DFT results

Compound & Symmetry & Functional & Result \\
\hline
tetragonal BaScGe & P4/nmm & DFT-r2SCAN & electron occupation of the 4p subshell per germanium atom 3.9; occupied Ge 4p band centre relative to E_F -2.15 eV \\
monoclinic LaSeS & P2_1/c & DFT-HSE06 & calculated E_g 0.32 eV \\